First-principles data

- Ni4Sn5Ge3 in P-43m: HISS (remark: doubtful) mean density of states in a window of roughly ±0.4 eV centred on E_F 0.242 states/eV per atom
- nitrogen (N) in P63/mmc, #194, +4.5% uniaxial strain along [11-20]: r2SCAN+rVV10 energy difference ΔE with respect to the unstrained lattice 0.237 meV per atom, uniaxial stress σ (positive in tension) 0.163 GPa
- GaMg2Ge in R3m: HSE06 computed E_gap 0.00 eV
- AsNO in I212121, #24: HSE06 mass density 3.833 g/cc, mean nearest-neighbour distance 1.734 Å, lattice parameter along the a axis 4.826 Å, b-axis length 5.124 Å, c lattice constant 7.353 Å, avg. NN distance at the As site (4 neighbors) 1.739 Å
- infinite-layer SrCuO2 in P4/mmm, +2.4% uniaxial strain along [110]: PBEsol electron-phonon resistivity at 300 K 11.8 μΩ-cm
- NbWMo4 in Cmm2, #35: r2SCAN volume 16.0 Å3/atom
- Y2ZrN3 in I4/mmm: r2SCAN mean density of states in a window of roughly ±0.2 eV centred on E_F 0.181 states/eV per atom, modulus of rigidity (Hill average) 144.3 GPa, aggregate Young's modulus Y (VRH) 346.7 GPa, elastic stiffness constant C11 378.6 GPa, elastic stiffness constant C12 112.0 GPa, elastic stiffness constant C13 89.59 GPa
- MgZnSn2O6 in R3, #146: BEEF-vdW computed direct band gap 2.012 eV
- V3TaRu2 in P4/mmm, #123: PBEsol bulk modulus 248 GPa
- GaAlN2 in P4/nmm, #129, at 8 GPa: PBEsol (remark: without LO-TO splitting) highest optical phonon frequency at Γ 739 cm^-1
- 1T-hafnium disulfide in P-3m1, #164, at 2 GPa: PET-OMat-S+D3(BJ) (machine-learned potential) volume 20.6 Å3/atom
- Rb2HfBr6 in I4/m, #87: B1WC computed E_gap 4.33 eV
- ZnO in F-43m: GW (G₀W₀@r2SCAN) computed direct band gap 2.312 eV [experiment: band gap = 3.27 eV (zinc blende)]
- BaRhIrGa2 in I-4m2, #119: PET-OMat-S (machine-learned potential) modulus of rigidity (Hill average) 36.77 GPa, aggregate Young's modulus Y (VRH) 89.69 GPa, elastic stiffness constant C11 129.3 GPa, elastic stiffness constant C12 46.61 GPa, elastic stiffness constant C13 27.80 GPa, elastic stiffness constant C33 59.58 GPa
- Ga5Al3Sb4As4 in Amm2, #38, -3% uniaxial strain along [100]: HSE06 computed E_gap 0.70 eV
- Al2B3N5 in Imm2, #44: HSE06+BSE real part of the complex refractive index at 589 nm with excitonic effects 2.193
- Si2S3O in C2, #5, +2% biaxial strain in the (010) plane: PBEsol (remark: without LO-TO splitting) highest optical phonon frequency at Γ 919 cm^-1
- CdAl4P4Se in R3m, #160: r2SCAN+D3(BJ) E_f -0.70 eV/atom
- K2SeCl4 in I4/mmm, #139, on the lattice of K2TeCl4: r2SCAN lowest optical phonon frequency at Γ (imaginary shown as negative) 55.33 cm^-1
- Mg3CdS4 in P-43m, #215, -1.5% uniaxial strain along [001]: r2SCAN energy difference ΔE with respect to the unstrained lattice 0.506 meV per atom, uniaxial stress σ (positive in tension) -0.434 GPa
- HfZr2N in C2, +1% uniaxial strain along [100], other dimensions held: PBEsol (remark: without LO-TO splitting) highest optical phonon frequency at Γ 513 cm^-1
- Mg2BrI3 in Pm: r2SCAN+D3(BJ) (remark: without LO-TO splitting) highest optical phonon frequency at Γ 273 cm^-1
- BaMn2BiAs in I4mm, #107: SevenNet-0 (machine-learned potential) (remark: not the ground state) bulk modulus 43 GPa
- Ta3MoSiP3 in Amm2, #38: r2SCAN electron-phonon resistivity at 300 K 32.9 μΩ-cm